We ran r2SCAN meta-GGA on Sc₄AlC₂Sb in P6̄m2, no. 187 and found that its E_form is -0.74 eV/atom.